Computed values

Crystal; Case; Method; Remark; Result
amorphous indium zinc oxide with an atomic In:Zn ratio of 1:5; "Zn atom (neighbours O at 2.03, 2.06, 2.14 and 2.16 Å; H at 1.64 Å; nearest metal Zn at 2.62 Å; 1.64 Å from the defect) at interstitial H (charge -1; as H on metal; nearest metals Zn at 1.6 Å, Zn at 1.7 Å, Zn at 2.7 Å, Zn at 2.7 Å and Zn at 2.8 Å)"; DFT (r2SCAN); "such values missed their lab check; a learned potential made the glass; usually not the lowest form at this charge"; "nuclear quadrupole coupling constant C_Q of ⁶⁷Zn 29.4 MHz; asymmetry parameter of the nuclear quadrupole interaction 0.43"
low-density amorphous structure of InGaZnO4 at 4.75 grams per cubic centimetre; Zn atom (bonded to 4 O at 1.95 to 2.09 Å), melt-quench model no. 5, without defects; HSE06 on r2SCAN geometries; "such values missed their lab check; a learned potential made the glass"; nuclear quadrupole coupling constant C_Q of ⁶⁷Zn 23.1 MHz
amorphous gallium zinc oxide with an atomic Ga:Zn ratio of 5:1; "Zn atom (bonded to 4 O; 2.94 Å from the defect) at interstitial H (charge -1; as H on metal; nearest metals Ga at 1.7 Å, Ga at 2.0 Å, Ga at 2.5 Å, Zn at 2.9 Å and Ga at 3.1 Å)"; LAK on r2SCAN geometries; "such values missed their lab check; a learned potential made the glass; usually not the lowest form at this charge"; nuclear quadrupole coupling constant C_Q of ⁶⁷Zn -23.8 MHz
non-crystalline In–Ga–Zn oxide with [In]:[Ga]:[Zn] = 1:1:4; "Zn atom (bonded to 4 O; 2.15 Å from the defect) at an O vacancy (charge +2; the missing O was bonded to 1 In, 1 Ga and 2 Zn; nearest metals Ga at 2.0 Å, Zn at 2.1 Å, Zn at 2.6 Å, In at 2.7 Å and Zn at 3.2 Å)"; LAK on r2SCAN geometries; "such values missed their lab check; a learned potential made the glass; includes a lasting rearrangement of the glass"; nuclear quadrupole coupling constant C_Q of ⁶⁷Zn 36.4 MHz
amorphous gallium zinc oxide with an atomic Ga:Zn ratio of 1:5; "Zn atom (bonded to 4 O and 1 H; to 4 O without the defect; 2.16 Å from the defect) at interstitial H (charge -1; as H on metal; nearest metals Zn at 1.7 Å, Zn at 2.0 Å, Zn at 2.2 Å, Zn at 3.0 Å and Ga at 3.2 Å)"; LAK on r2SCAN geometries; "such values missed their lab check; a learned potential made the glass; usually not the lowest form at this charge"; nuclear quadrupole coupling constant C_Q of ⁶⁷Zn 17.6 MHz
amorphous In-Zn oxide (In:Zn = 1:3); "Zn atom (bonded to 4 O; 3.48 Å from the defect) at an O vacancy holding one H (charge -1; as H on metal; the missing O was bonded to 1 In and 3 Zn; nearest metals In at 1.4 Å, Zn at 1.8 Å, Zn at 2.1 Å, Zn at 2.7 Å and Zn at 3.3 Å)"; DFT (r2SCAN); "such values missed their lab check; a learned potential made the glass; it may ionize in a larger cell; metals trap two of the electrons, and in HSE06 such forms are almost never as stable as charge +1; the sign means little, as η is near 1"; "nuclear quadrupole coupling constant C_Q of ⁶⁷Zn -27.7 MHz; asymmetry parameter of the nuclear quadrupole interaction 0.91"
non-crystalline In–Ga–Zn oxide with [In]:[Ga]:[Zn] = 2:1:2; "Zn atom (bonded to 4 O; 3.64 Å from the defect) at interstitial H (charge +1; as a hydroxyl; nearest metals Ga at 2.4 Å, In at 2.4 Å, In at 2.7 Å, Zn at 2.8 Å and Zn at 3.0 Å)"; HSE06 on r2SCAN geometries; "such values missed their lab check; a learned potential made the glass"; nuclear quadrupole coupling constant C_Q of ⁶⁷Zn -19.5 MHz
non-crystalline In–Ga–Zn oxide with [In]:[Ga]:[Zn] = 4:2:3; "Zn atom (bonded to 4 O; 3.63 Å from the defect) at an O vacancy holding one H (charge +1; as H on metal; the missing O was bonded to 3 In and 1 Zn; nearest metals In at 2.1 Å, In at 2.3 Å, Zn at 2.3 Å, In at 2.4 Å and Zn at 3.2 Å)"; HSE06 on r2SCAN geometries; "such values missed their lab check; a learned potential made the glass"; nuclear quadrupole coupling constant C_Q of ⁶⁷Zn 15.0 MHz
amorphous gallium zinc oxide with an atomic Ga:Zn ratio of 1:1; "Zn atom (bonded to 5 O; 2.44 Å from the defect) at interstitial H (charge +1; as a hydroxyl; nearest metals Ga at 2.2 Å, Zn at 2.4 Å, Zn at 2.5 Å, Zn at 2.6 Å and Ga at 2.7 Å)"; HSE06 on r2SCAN geometries; "such values missed their lab check; a learned potential made the glass"; nuclear quadrupole coupling constant C_Q of ⁶⁷Zn 12.4 MHz
non-crystalline In–Ga–Zn oxide with [In]:[Ga]:[Zn] = 1:3:6; Zn atom (bonded to 5 O at 1.91 to 2.27 Å), melt-quench model no. 1, without defects; HSE06 on r2SCAN geometries; "such values missed their lab check; a learned potential made the glass"; nuclear quadrupole coupling constant C_Q of ⁶⁷Zn 23.2 MHz
non-crystalline In–Ga–Zn oxide with [In]:[Ga]:[Zn] = 3:1:2; "Zn atom (neighbours O at 1.93, 1.98 and 2.01 Å; H at 1.68 Å; nearest metal In at 2.98 Å; 1.68 Å from the defect) at interstitial H (charge -1; as H on metal; nearest metals Zn at 1.7 Å, In at 1.9 Å, Ga at 2.4 Å, Zn at 3.2 Å and In at 3.3 Å)"; LAK on r2SCAN geometries; "such values missed their lab check; a learned potential made the glass; usually not the lowest form at this charge; the sign means little, as η is near 1"; "nuclear quadrupole coupling constant C_Q of ⁶⁷Zn -15.1 MHz; asymmetry parameter of the nuclear quadrupole interaction 0.92"
amorphous indium zinc oxide with an atomic In:Zn ratio of 5:1; "Zn atom (bonded to 5 O; 3.44 Å from the defect) at interstitial H (charge -1; as a hydroxyl; nearest metals Zn at 2.1 Å, In at 2.5 Å, In at 2.5 Å, In at 2.6 Å and In at 3.2 Å)"; LAK on r2SCAN geometries; "such values missed their lab check; a learned potential made the glass; it may ionize in a larger cell; metals trap two of the electrons, and in HSE06 such forms are almost never as stable as charge +1"; nuclear quadrupole coupling constant C_Q of ⁶⁷Zn -19.7 MHz
non-crystalline In–Ga–Zn oxide with [In]:[Ga]:[Zn] = 2:1:3; "Zn atom (with a share of the trapped electrons; neighbours O at 1.87, 2.19 and 2.22 Å; nearest metal In at 2.46 Å; 2.41 Å from the defect) at an O vacancy holding one H (charge -1; as H on metal; the missing O was bonded to 1 In, 1 Ga and 2 Zn; nearest metals In at 1.9 Å, Ga at 1.9 Å, Zn at 2.4 Å, Zn at 2.4 Å and Zn at 3.4 Å)"; LAK on r2SCAN geometries; "such values missed their lab check; a learned potential made the glass; it may ionize in a larger cell; metals trap two of the electrons, and in HSE06 such forms are almost never as stable as charge +1"; "nuclear quadrupole coupling constant C_Q of ⁶⁷Zn -39.2 MHz; asymmetry parameter of the nuclear quadrupole interaction 0.09"
non-crystalline In–Ga–Zn oxide with [In]:[Ga]:[Zn] = 5:1:3; Zn atom (bonded to 4 O at 1.94 to 2.01 Å), melt-quench model no. 4, without defects; HSE06 on r2SCAN geometries; "such values missed their lab check; a learned potential made the glass"; nuclear quadrupole coupling constant C_Q of ⁶⁷Zn 15.6 MHz
amorphous indium zinc oxide with an atomic In:Zn ratio of 1:1; Zn atom (bonded to 4 O at 1.90 to 2.00 Å), melt-quench model no. 4, without defects; r2SCAN with semicore states; "such values missed their lab check; a learned potential made the glass"; nuclear quadrupole coupling constant C_Q of ⁶⁷Zn -13.8 MHz
non-crystalline In–Ga–Zn oxide with [In]:[Ga]:[Zn] = 2:2:1; Zn atom (bonded to 4 O at 1.91 to 2.08 Å) (the 3rd highest in coupling of 3 such), melt-quench model no. 1, without defects; DFT (r2SCAN); "such values missed their lab check; a learned potential made the glass"; "nuclear quadrupole coupling constant C_Q of ⁶⁷Zn -23.0 MHz; asymmetry parameter of the nuclear quadrupole interaction 0.35"